Calculated properties

- triclinic C30H24CuN6O10S2 [P-1, #2]: r2SCAN+rVV10 dNN(N–H) 1.01 Å, dNN(H–C) 1.08 Å, dNN(N–O) 1.23 Å, dNN(C–O) 1.24 Å, dNN(N–C) 1.32 Å, minimum C–C interatomic distance 1.39 Å